Computed values

An O atom (bonded to 4 Ga; 2.56 Å from the defect) at interstitial H (charge +1; as a hydroxyl; nearest metals Ga at 2.3 Å, Ga at 2.5 Å, Ga at 2.5 Å, Ga at 2.7 Å and Ga at 3.2 Å) in amorphous In-Ga oxide (In:Ga = 1:5) was studied in r2SCAN meta-GGA (remark: not checked against measurements; a learned potential made the glass; without the cell's charged background, about 0.2 eV higher per unit of positive charge; with the core hole its sign may differ), where its initial-state oxygen 1s core-electron binding energy minus its mean value in the film without defects equals 0.07 eV and its initial-state chemical shift of the O 1s XPS binding energy from the same atom's defect-free value equals 0.05 eV. Within r2SCAN meta-GGA, an O atom (bonded to 1 Ga and 2 Zn; 3.38 Å from the defect) at interstitial H (charge -1; as H on metal; nearest metals Zn at 1.6 Å, Zn at 1.7 Å, Zn at 2.5 Å, Zn at 3.0 Å and Ga at 3.0 Å) in amorphous Ga-Zn-O with Ga:Zn = 1:5 (remark: not checked against measurements; a learned potential made the glass; usually not the lowest form at this charge; includes a lasting rearrangement of the glass; without the cell's charged background, about 0.2 eV higher per unit of positive charge; with the core hole its sign may differ) is found to have an initial-state oxygen 1s core-electron binding energy minus its mean value in the film without defects of -0.34 eV and an initial-state chemical shift of the O 1s XPS binding energy from the same atom's defect-free value of -0.23 eV. Within r2SCAN meta-GGA, an O atom (bonded to 1 In and 2 Ga; 2.71 Å from the defect) at an O vacancy (charge 0; the missing O was bonded to 3 In and 1 Ga; nearest metals Ga at 1.6 Å, In at 2.1 Å, In at 2.6 Å, In at 2.6 Å and Ga at 3.6 Å) in amorphous In-Ga-O with In:Ga = 1:1 (remark: not checked against measurements; a learned potential made the glass; with the core hole its sign may differ) is found to have an initial-state oxygen 1s core-electron binding energy minus its mean value in the film without defects of 0.66 eV and an initial-state chemical shift of the O 1s XPS binding energy from the same atom's defect-free value of 0.26 eV. An O atom (bonded to 2 Ga and 1 Zn; 2.65 Å from the defect) at an O vacancy with one H 3.7 Å away (charge -1; as H on metal; the missing O was bonded to 1 Ga and 3 Zn; the metals nearest to the vacant site are Ga at 1.3 Å, Ga at 1.7 Å, Zn at 2.3 Å, Zn at 3.3 Å and Zn at 3.4 Å) in non-crystalline In–Ga–Zn oxide with [In]:[Ga]:[Zn] = 1:3:6 was studied in r2SCAN meta-GGA (remark: not checked against measurements; a learned potential made the glass; metals trap two of the electrons, and in HSE06 such forms are almost never as stable as charge +1; without the cell's charged background, about 0.2 eV higher per unit of positive charge; with the core hole its sign may differ), where its initial-state oxygen 1s core-electron binding energy minus its mean value in the film without defects equals -0.04 eV and its initial-state chemical shift of the O 1s XPS binding energy from the same atom's defect-free value equals 0.10 eV. An O atom (bonded to 4 In; 3.14 Å from the defect) at an O vacancy with one H 2.5 Å away (charge -1; as H on metal; the missing O was bonded to 3 In; the metals nearest to the vacant site are In at 1.7 Å, In at 2.0 Å, In at 2.5 Å, In at 3.3 Å and In at 4.0 Å) in non-crystalline In₂O₃ was studied in r2SCAN meta-GGA (remark: not checked against measurements; a learned potential made the glass; it may ionize in a larger cell; metals trap two of the electrons, and in HSE06 such forms are almost never as stable as charge +1; without the cell's charged background, about 0.2 eV higher per unit of positive charge; with the core hole its sign may differ), where its initial-state oxygen 1s core-electron binding energy minus its mean value in the film without defects equals 0.00 eV and its initial-state chemical shift of the O 1s XPS binding energy from the same atom's defect-free value equals -0.11 eV. An O atom (bonded to 2 In, 1 Ga and 1 Zn; 3.93 Å from the defect) at an O vacancy holding one H (charge +1; as H on metal; the missing O was bonded to 1 In, 1 Ga and 2 Zn; nearest metals In at 2.0 Å, Zn at 2.1 Å, Zn at 2.3 Å, Ga at 2.5 Å and In at 3.6 Å) in non-crystalline In–Ga–Zn oxide with [In]:[Ga]:[Zn] = 3:2:1 was studied in r2SCAN meta-GGA (remark: not checked against measurements; a learned potential made the glass; includes a lasting rearrangement of the glass; without the cell's charged background, about 0.2 eV higher per unit of positive charge; with the core hole its sign may differ), where its initial-state oxygen 1s core-electron binding energy minus its mean value in the film without defects equals 0.57 eV and its initial-state chemical shift of the O 1s XPS binding energy from the same atom's defect-free value equals 0.03 eV. Within r2SCAN meta-GGA, an O atom (bonded to 2 In and 1 Zn; 2.55 Å from the defect) at an O vacancy (charge +2; the missing O was bonded to 2 In and 1 Zn; nearest metals Zn at 2.2 Å, In at 2.3 Å, In at 2.4 Å, Zn at 2.7 Å and In at 3.0 Å) in non-crystalline In–Ga–Zn oxide with [In]:[Ga]:[Zn] = 3:1:2 (remark: not checked against measurements; a learned potential made the glass; includes a lasting rearrangement of the glass; without the cell's charged background, about 0.2 eV higher per unit of positive charge; with the core hole its sign may differ) is found to have an initial-state oxygen 1s core-electron binding energy minus its mean value in the film without defects of -0.07 eV and an initial-state chemical shift of the O 1s XPS binding energy from the same atom's defect-free value of 0.14 eV. An O atom (bonded to 1 Ga and 2 Zn; 2.84 Å from the defect) at an O vacancy holding one H (charge +1; as H on metal; the missing O was bonded to 1 Ga and 3 Zn; nearest metals Zn at 1.7 Å, Zn at 2.3 Å, Zn at 2.5 Å, Zn at 2.6 Å and Ga at 3.3 Å) in amorphous Ga-Zn-O with Ga:Zn = 1:2 was studied in r2SCAN meta-GGA (remark: not checked against measurements; a learned potential made the glass; includes a lasting rearrangement of the glass; without the cell's charged background, about 0.2 eV higher per unit of positive charge; with the core hole its sign may differ), where its initial-state oxygen 1s core-electron binding energy minus its mean value in the film without defects equals -0.08 eV and its initial-state chemical shift of the O 1s XPS binding energy from the same atom's defect-free value equals 0.18 eV. An O atom (bonded to 3 Ga; 3.65 Å from the defect) (the higher in shift of 2 such) at an O vacancy holding two H (charge +2; as one H on metal and a hydroxyl; the missing O was bonded to 2 Ga and 1 Zn; nearest metals Ga at 1.9 Å, Ga at 2.2 Å, Zn at 2.6 Å, Ga at 3.0 Å and Ga at 3.6 Å) in amorphous In-Ga-Zn oxide (In:Ga:Zn = 1:4:1) was studied in r2SCAN meta-GGA (remark: not checked against measurements; a learned potential made the glass; without the cell's charged background, about 0.2 eV higher per unit of positive charge; with the core hole its sign may differ), where its initial-state oxygen 1s core-electron binding energy minus its mean value in the film without defects equals 0.73 eV and its initial-state chemical shift of the O 1s XPS binding energy from the same atom's defect-free value equals 0.17 eV. Within r2SCAN meta-GGA, an O atom (bonded to 2 In and 1 Ga; 3.61 Å from the defect) at interstitial H (charge -1; as H on metal; nearest metals Ga at 1.6 Å, Ga at 1.8 Å, Ga at 2.9 Å, Ga at 3.1 Å and In at 3.2 Å) in amorphous In-Ga-O with In:Ga = 1:2 (remark: not checked against measurements; a learned potential made the glass; usually not the lowest form at this charge; includes a lasting rearrangement of the glass; without the cell's charged background, about 0.2 eV higher per unit of positive charge; with the core hole its sign may differ) is found to have an initial-state oxygen 1s core-electron binding energy minus its mean value in the film without defects of -0.05 eV and an initial-state chemical shift of the O 1s XPS binding energy from the same atom's defect-free value of -0.72 eV. Within r2SCAN meta-GGA, an O atom (bonded to 3 In and 1 Zn; 3.61 Å from the defect) at interstitial H (charge -1; as a hydroxyl; nearest metals In at 2.6 Å, In at 2.6 Å, In at 2.8 Å, In at 2.9 Å and Zn at 2.9 Å) in non-crystalline In–Ga–Zn oxide with [In]:[Ga]:[Zn] = 10:1:1 (remark: not checked against measurements; a learned potential made the glass; metals trap two of the electrons, and in HSE06 such forms are almost never as stable as charge +1; includes a lasting rearrangement of the glass; without the cell's charged background, about 0.2 eV higher per unit of positive charge; with the core hole its sign may differ) is found to have an initial-state oxygen 1s core-electron binding energy minus its mean value in the film without defects of 0.59 eV and an initial-state chemical shift of the O 1s XPS binding energy from the same atom's defect-free value of 0.20 eV. Within r2SCAN meta-GGA, an O atom (bonded to 3 Ga; 3.50 Å from the defect) at interstitial H (charge +1; as a hydroxyl; nearest metals Ga at 2.5 Å, Ga at 2.6 Å, Ga at 3.1 Å, Ga at 3.4 Å and Ga at 3.5 Å) in amorphous Ga-Zn-O with Ga:Zn = 5:1 (remark: not checked against measurements; a learned potential made the glass; without the cell's charged background, about 0.2 eV higher per unit of positive charge; with the core hole its sign may differ) is found to have an initial-state oxygen 1s core-electron binding energy minus its mean value in the film without defects of -0.03 eV and an initial-state chemical shift of the O 1s XPS binding energy from the same atom's defect-free value of 0.21 eV.